Computed values

Compound & Space group & System & Functional & Remark & Result \\
\hline
ZnSiO3 & R3c & - & TASK & - & harmonic mean of the directional hole effective masses 1.892 m_0 \\
Au$_2$Sc$_2$Sr$_3$O$_5$Se$_2$ & I4/mmm & - & GGA-PBEsol & - & harmonic mean of the directional hole effective masses 0.585 m_0 \\
HfSe$_2$Cl$_2$ & P-1 & - & HLE17 & doubtful & harmonic mean of the directional hole effective masses 3.227 m_0 \\
Li2InGaTe4 & I-42m & - & GGA-PBEsol & - & harmonic mean of the directional hole effective masses 0.302 m_0; shear modulus (VRH average) 11.40 GPa; Young's modulus (Voigt–Reuss–Hill average) 30.30 GPa; stiffness matrix element C11 43.03 GPa; stiffness matrix element C12 29.63 GPa \\
Rb$_4$SeTe & P4/mmm & - & mBJ & doubtful & harmonic mean of the directional hole effective masses 3.972 m_0 \\
α-Li$_2$O & - & under uniaxial strain of +3% in the [111] direction & r²SCAN & - & harmonic mean of the directional hole effective masses 1.433 m_0 \\
Y2Ag2TeSSe2 & Cm, no. 8 & - & r²SCAN & - & harmonic mean of the directional hole effective masses 0.444 m_0; frequency of the highest optical mode at Γ in the computed cell 260.0 cm^-1; YAgSSe–YAgTeSe mixing energy (Cmm2 endmembers as reference) 7.212 meV atom⁻¹ \\
InAlGa2Se6 & Cm & - & r²SCAN & doubtful & harmonic mean of the directional hole effective masses 1.072 m_0 \\
GaAl$_2$InAsSb$_3$ & Pm & - & HSE & - & harmonic mean of the directional hole effective masses 0.142 m_0; InAl$_3$AsSb$_3$–InGa$_3$AsSb$_3$ mixing energy (Pm endmembers as reference) -8.876 meV atom⁻¹ \\
AgCu$_3$Sr$_2$Te$_4$ & C222 & - & r²SCAN & - & harmonic mean of the directional hole effective masses 0.507 m_0; frequency of the highest optical mode at Γ in the computed cell 150.3 cm^-1 \\
CdHg2STe2 & P3m1 & - & rMGGAC & - & harmonic mean of the directional hole effective masses 0.181 m_0 \\
Cd$_3$SrS$_4$ & P4/mmm & - & r²SCAN & - & harmonic mean of the directional hole effective masses 0.687 m_0 \\
Al$_2$GaScN$_4$ & P3m1 & - & TASK & - & harmonic mean of the directional hole effective masses 0.847 m_0 \\
InMg$_2$PN$_4$ & Pmn2$_1$ & - & r2SCAN+D4 & doubtful & harmonic mean of the directional hole effective masses 1.665 m_0 \\
MgGeN$_2$ & R3m & - & GGA-PBEsol & doubtful: the gap is so narrow that the bands may be inverted & harmonic mean of the directional hole effective masses 0.304 m_0 \\
AlAsS3Se & P1 & - & GGA-PBEsol & doubtful & harmonic mean of the directional hole effective masses 0.929 m_0 \\
Ga$_2$La$_2$Te$_3$Se & Pm & - & r²SCAN & - & harmonic mean of the directional hole effective masses 0.322 m_0; frequency of the highest optical mode at Γ in the computed cell 193.6 cm^-1; LaGaSe$_2$–LaGaTe$_2$ mixing energy (Pmc21 endmembers as reference) 3.155 meV atom⁻¹ \\
InGaAl2Sb2As2 & Cm & - & optB88-vdW & doubtful: the gap is so narrow that the bands may be inverted & harmonic mean of the directional hole effective masses 0.083 m_0 \\
Zn$_3$BeSeTe$_2$S & Pmm2 & - & r²SCAN & - & harmonic mean of the directional hole effective masses 0.295 m_0; frequency of the highest optical mode at Γ in the computed cell 475.5 cm^-1; BeZn$_3$SeTe$_3$–BeZn$_3$SeS$_3$ mixing energy (Pmm2 endmembers as reference) 35.28 meV atom⁻¹ \\
Sb$_2$ZrO$_5$ & Cmc2$_1$ & - & r²SCAN & doubtful: two programs disagree under PBEsol & harmonic mean of the directional hole effective masses 1.425 m_0 \\
InNaAs$_2$O$_7$ & C2 & - & WC & doubtful & harmonic mean of the directional hole effective masses 3.008 m_0 \\
MgCd2Zn2Se5 & I-4m2 & - & DFT-LDA & - & harmonic mean of the directional hole effective masses 0.220 m_0 \\
Th$_3$S$_3$H$_3$IBr$_2$ & Cm & - & rVV10 & doubtful & harmonic mean of the directional hole effective masses 1.056 m_0 \\
LiBrF$_2$ & P6$_3$/mmc & - & GGA-PBEsol & - & harmonic mean of the directional hole effective masses 0.924 m_0 \\